At the B3LYP-D4/C-PCM level, the fourth transition state in the aqueous cleavage of the Si-N bond of Si(NH2)3-NHSiF3 (a cluster model of silicon nitride) by water (helped by H3PO4) (3 further explicit waters, etchant at 1 mol/L, associative path; at this point: H transfer) shows a length of the Si–N bond to the leaving group of 1.943 Å and a magnitude of the imaginary vibrational frequency of 770 cm⁻¹.
At the rev-vdW-DF2 level, CH4* on Ir(111) shows a ΔZPE of adsorption of 0.02 eV, a net Bader charge of the adsorbate of -0.01 e, a ΔWF on adsorption, 1.03 nm² per adsorbate of -0.09 eV and a highest harmonic wavenumber of the adsorbate of 3053 cm⁻¹.
According to r2SCAN-D4//ωB97X-D3(BJ), the gas-phase reaction Si(OCH3)3(CH2CH2CH3) + Si(OH)2(OSiH3)2 → Si(OCH3)2(CH2CH2CH3)(OSi(OH)(OSiH3)2) + CH3OH (second reactant: a molecular model of a geminal silanol; surface modeled: silica) (remark: not checked against measurements) has a H(TS) − H(separated reactants) at 298 K on the singlet (S = 0) surface of 48.9 kJ mol⁻¹.
According to ωB97M-V//ωB97X-D3(BJ), the gas-phase dissociation MoO(Me-amd)⁺ → MoO⁺ + Me-amd (Me-amd: N,N'-dimethylacetamidinato) (remark: not checked against measurements; a ground state's spin is unsure) has a dissociation energy at 0 K of 5.90 eV.